Calculated properties

| Compound | System | Theory | Remark | Binding energy (positive if bound) relative to 3 separate atoms of interstitial H 6.8 Å into the 4H-SiC (Fermi level at the CBM of 4H-SiC) [eV] |
|---|---|---|---|---|
| Si vacancy with added 3 H near the interface of nitrided SiO2 on 4H-SiC(11-20) | Δz = 2.2 Å into 4H-SiC from interface 1 | r2SCAN meta-GGA | one site in one model; a nearby site is lower; a lower state of another sort isn't counted; not checked against measurements | 8.31 |